Compound, Space group, Case, Theory, Result
wurtzite GaN, P63mc, "N on Ga's site, charge -1, spin 1/2, about Cs symmetry, nucleus: N with 3 Ga at 1.85 to 1.86 Å, 2.65 Å from the atom with the most spin", PBEsol on HSE06 geometries, ¹⁴N isotropic hyperfine coupling constant 14.5 MHz; ¹⁴N dipolar HFCC A_dip (A∥ = A_iso + 2A_dip) 4.03 MHz; C_Q(¹⁴N) -1.77 MHz; Voronoi spin population of the atom 0.083 electrons
beta-silicon nitride, -, "Cr_Si defect, charge -2, spin 2, about Cs symmetry, nucleus: N with 2 Si at 1.65 to 1.66 Å and 1 Cr at 1.94 Å, 1.94 Å from the atom with the most spin", HSE06, ¹⁴N isotropic hyperfine coupling constant -3.49 MHz; ¹⁴N dipolar HFCC A_dip (A∥ = A_iso + 2A_dip) 0.15 MHz; Voronoi spin population of the atom 0.040 electrons; s-projected spin magnetization within the atom's PAW sphere -0.005 electrons; integrated p spin density inside the atomic PAW sphere -0.013 electrons